Calculated properties

clean wz-ZnO(10-10) surface, ordered monolayer of the thiol C6H5F9S (R-SH → RS* + H*, R = 1H,1H,2H,2H-perfluorohexyl, H* on a surface anion), 2.98 molecules per nm², 1 per cell by optB88-vdW on rev-vdW-DF2 geometries (remark: this kind of calculation missed its lab check; such changes were mostly too negative) → WF shift vs. uncoated substrate (flat-band vacuum-level step) 0.23 eV
Si–O bond cleavage by HF in the low-k organosilicate cluster model Si(CH₃)(OH)₂-OSiH₃ in aqueous solution, 1 further explicit water, etchant at 1 mol/L, associative path by DLPNO-CCSD(T)/CBS//B3LYP-D4 plus ωB97M-V/SMD solvation (remark: this method missed its lab check) → G_rel of the reactant complex (RC) at 25 °C, with the infinitely separated reactants set to zero 23.7 kJ/mol, relative Gibbs free energy of TS1 (Si-F bond forming and 2 H transfers, 25 °C, separated reactants set to zero) 94.9 kJ/mol, ΔG of the adduct intermediate with respect to the separate reactants at 25 °C 61.3 kJ/mol, Gibbs free energy of TS2 (Si–O bond cleavage with 2 H transfers) relative to the separated reactants at 25 °C 86.9 kJ/mol, ΔG of the product complex vs. separated reactants (25 °C) 5.0 kJ/mol
thermal ALD of rhodium on the (211) surface of rhodium by sequential exposure to [Rh(η5-C5H4Et)(η4-1,3-cyclohexadiene)] and NH₃, doses: 10 Pa for 2 s then 100 Pa for 10 s, with 5 s purges, chd: 1,3-cyclohexadiene by a mean-field microkinetic model on optB88-vdW//rev-vdW-DF2 (worse than guessing on published processes) (remark: this model missed its lab check; every site acts as a step edge in the model; the precursor already loosens a ligand as it lands; the model has no sink for the precursor's carbon, so any that stays limits growth; no sign that the precursor is stable) → top of the ALD temperature window over a 50 to 400 °C sweep 400 °C
NH₂/NH-terminated β-Si₃N₄(0001) with 6.0 NH₂ nm⁻² and 6.0 NH nm⁻², Si atom (in Cl5H5HfN3Si2; bonded to 3 Cl and Si) of the adsorbed product of the step Hf-N-H* + Si2Cl6 → Hf-N-Si(SiCl3)Cl2* + HCl (earlier: HfCl4 binds at N-H and loses Cl as HCl, then NH3 replaces the grafted group's Cl with NH2, releasing HCl (three times); SiCl3 = trichlorosilyl), coverage 0.67 per nm² by r2SCAN on r2SCAN+rVV10 geometries (remark: the product may have lower forms) → Bader atomic charge q(Si) in the electronic ground state 1.72 e, Bader charge of Si with the core hole (hole charge included) 1.27 e, change in adsorbate Bader electron population from the ground state to the core-hole state (overestimates electron transfer) 0.13
gaseous Fe(acac), name: (acetylacetonato)iron by G0W0@ωB97X-D3(BJ)//ωB97X-D3(BJ) (remark: not checked against measurements; a ground state's spin is unsure) → IE of occupied level 1, numbered from the top with degenerate levels merged 6.7 eV, IE of occupied level 2, numbered from the top with degenerate levels merged 8.6 eV, IE of occupied level 3, numbered from the top with degenerate levels merged 9.0 eV, IE of occupied level 4, numbered from the top with degenerate levels merged 9.7 eV, IE of occupied level 5, numbered from the top with degenerate levels merged 10.2 eV, IE of occupied level 6, numbered from the top with degenerate levels merged 11.3 eV
HfZrO4 (space group Pc), C on O's site next to Si on Hf's site, polar orthorhombic phase, Hf and Zr in alternate (001) planes, charge +1, spin 1/2, on the O site with 2 Hf and 1 Zr at a mean 2.11 Å, about C1 symmetry, nucleus: Si with 3 O at 1.65 to 1.70 Å and 1 C at 1.85 Å, part of the defect, 1.85 Å from the atom with the most spin by r2SCAN on HSE06 geometries → local spin population from Voronoi analysis 0.025 electrons
wet chemical oxidation of the Ge-Si bond in SiGe (cluster model Ge(OH)₂F-SiH₃) by HO₂⁻ in water, 3 further explicit waters, etchant at 1 mol/L, multistep oxidation by r2SCAN-D4/SMD//B3LYP-D4 (remark: this method missed its lab check; the change with temperature is unreliable; another path, with a much lower barrier, may be taken instead; ωB97M-V's barriers for Ge and SiGe are far above those from measured etch rates) → per-bond log10 TST rate (rate in s⁻¹) for 1 M etchant at T = 80 °C 7.0
lone Zn adatom on TiN(111) with F filling all the sites that the next N layer would occupy by transition-state theory on rev-vdW-DF2 (remark: the same calculation in r2SCAN+rVV10 missed its lab check on barriers; a barrier under about 0.01 eV isn't resolved; an idealized termination; the prefactor is assumed, and may be tenfold off; only a scale, as the barrier is under 3 kT) → hop frequency per pathway in the easiest direction at 25 °C 6e+12 s⁻¹, hop frequency per pathway in the easiest direction at 100 °C 7.5e+12 s⁻¹, hop frequency per pathway in the easiest direction at 250 °C 1.1e+13 s⁻¹, hop frequency per pathway in the easiest direction at 400 °C 1.4e+13 s⁻¹
α-Al2O3 (space group R-3c), Tc on Al's site, net spin 1 μB at charge +3 and 2 μB at charge +2 by DFT (r2SCAN) (remark: one charge would lose its carrier to a band) → configuration coordinate displacement ΔQ for the +3/+2 transition 0.99 amu^½ Å, largest shift in atomic position between the relaxed +3 and +2 charge states 0.11 Å
monoclinic ZrO₂(001) hydroxylated to 7.5 bridging OH/nm², reaction O-AlMeCl* + H2O → O-AlCl(OH)* + CH4 (co-reactant's ligand exchange; following O-H* + AlMe2Cl → O-AlMeCl* + CH4; the grafted Al is bonded to two O and one OH of the surface), 1.07 nm² cell by transition-state theory on HSE06-D3(BJ)//r2SCAN+rVV10 (remark: r2SCAN+rVV10 missed its lab check on barriers; a higher saddle may lie on the way; the barrier may be largely the molecule's release from another site) → log10 of the reaction rate per free site (s⁻¹) from the gas phase at 1 Torr and 200 °C 0.1, log10 of the reaction rate per free site (s⁻¹) from the gas phase at 1 Torr and 300 °C 0.5, log10 of the reaction rate per free site (s⁻¹) from the gas phase at 1 Torr and 400 °C 0.7, base-10 logarithm of the forward reaction rate constant (s⁻¹) from the adsorbed complex at 100 °C -1.5, base-10 logarithm of the forward reaction rate constant (s⁻¹) from the adsorbed complex at 200 °C 1.5, base-10 logarithm of the forward reaction rate constant (s⁻¹) from the adsorbed complex at 300 °C 3.5
non-crystalline Al₂O₃ layer over a non-crystalline In₃GaZn₂O₈ underlayer, Al atom (bonded to 1 F at 1.73 Å and 3 O at 1.77 to 1.80 Å; bonded to the added F; 1.3 Å into the amorphous Al2O3 from the interface) at an O vacancy with added H and F (charge +2; 1.5 Å into the amorphous Al2O3 from the interface) in a stack by r2SCAN ΔSCF on HSE06 geometries (remark: atoms' shifts narrowly missed their lab check; one small model of the interface; includes a wider rearrangement of the stack; the frozen core made Al's shifts 12% off in test molecules) → Al 2p core-level shift with respect to the mean binding energy in the interior of a-Al₂O₃ without the defect 1.22 eV
Mg-Ti co-doped wurtzite GaN with 16.7% Mg and 16.7% Ti on the cation sites, (0001) film at 0% biaxial strain, one quasi-random Ga32Mg8Ti8N48 cell, lowest unconstrained path found for polarization reversal in 48 formula units by DFT (r2SCAN) (remark: not checked against measurements) → activation barrier for ferroelectric switching 91.0 meV per formula unit